Calculated properties

Se in Pmma, +2.4% biaxial strain in the (100) plane by PBEsol => longest distance from Se to its first shell of neighbours 2.942 Å, strain normal to the (100) plane -2.874 %
Sn2CSe6 in C222, #21, at 4.5 GPa by PBEsol => longest distance from Se to its first shell of neighbours 2.528 Å, change in volume -12.38 %